compound  space group  case  theory  remark  result
C–Os pair (neutral atoms, isolated)  -  screened-to-unscreened ratio of the internuclear potential, for the lowest state found  scalar-relativistic r2SCAN  not checked against measurements  screening function Φ(R = 0.2 Å) 0.219; screening function Φ(R = 0.25 Å) 0.168; screening function Φ(R = 0.3 Å) 0.131; screening function Φ(R = 0.35 Å) 0.103; screening function Φ(R = 0.4 Å) 0.0816; screening function Φ(R = 0.45 Å) 0.0652
α-quartz SiO₂  P3₂21, #154  vacancy-carbon pair (v_Si–C_Si), charge -3, spin 1/2, about C1 symmetry, nucleus: Si with 4 O at 1.60 to 1.64 Å, 1.6 Å from the atom with the most spin  PBEsol on HSE06 geometries  HSE06, which gave the structure, may spread the hole too far  Voronoi spin population of the atom 0.009 electrons
product complex of the gas-phase ligand exchange Ir(MeCp)(cod) + Al(CH3)3 → Ir(CH3)(cod) + Al(MeCp)(CH3)2  -  singlet; cod: 1,5-cyclooctadiene  ωB97X-D3(BJ)  -  ΔS(298 K, 1 bar) relative to separated reactants -196.5 J/(mol K); Ir–Al distance for the extra bond between the two reactants 2.46 Å; Mayer bond order for the additional inter-reactant Ir-Al bond 0.53; total Hirshfeld charge of the reactant 1 fragment 0.19 e
the Σ3 (22-1)/(001)[1-10] asymmetric tilt grain boundary in rock-salt ZrN  -  -  r2SCAN  not checked against measurements; a lower structure may exist  γ_GB 1.766 J/m^2; excess volume divided by interface area, δV 0.63 Å